Simulation summary

Q: What does r²SCAN+rVV10 give for Mg5TeSe4 in P3m1 (300 K)?
A: The κ_lat is 10 W m-1 K-1, the κ_L (isotopically pure) is 11 W m-1 K-1, the lattice thermal conductivity including grain-boundary scattering (100 nm grains) is 5.7 W m-1 K-1, the phononic thermal diffusivity is 7.1 mm²/s, the constant-volume volumetric heat capacity ρc_v is 1.40 MJ/(m³ K) and the anharmonic phonon linewidth as a percentage of phonon frequency (weighted by heat capacity) is 0.85.